When a (010)-oriented GaAl4P4As surface in #44 (thickness t = 9.7 Å) is calculated with HSE, the calculated band gap is 1.48 eV. We ran r²SCAN on a (0001)-oriented NbMo6 surface in #166 (thickness t = 19.1 Å) and found that its surface energy is 3.35 J/m2. We ran GGA-PBEsol on HfZr5N5 in #12 (remark: without LO-TO splitting) and found that its highest zone-center phonon is 546 cm-1. We ran GGA-PBEsol on Hf3C2Sn in #194 and found that its density of states within about 0.4 eV of the Fermi level is 0.242 states/eV per atom. We ran MACE-MPA-0 (machine-learned potential) on ZrCoHg in #189 and found that its shear modulus (Hill average) is 31.64 GPa, its Young's modulus (Hill average) is 87.99 GPa, its elastic constant C11 is 154.3 GPa, its elastic constant C12 is 121.7 GPa, its elastic constant C13 is 120.5 GPa and its elastic constant C33 is 174.0 GPa. When a neutral Ti vacancy (site 2 of 2) in Hf3Zr3Ti2N8 in Cm (48-atom cell, from the pure elements) is calculated with GGA-PBEsol, the formation energy is 2.91 eV. We ran GGA-PBEsol on MgZn3Se3Te in #160 and found that its formation energy is -0.71 eV/atom. We ran r2SCAN+D3(BJ)-ATM on a Zn_Pt center (next to 6 Te) in Pt2Te3 in #12 (1 out of 12) and found that its density of states within about 0.4 eV of the Fermi level is 0.368 states/eV per atom.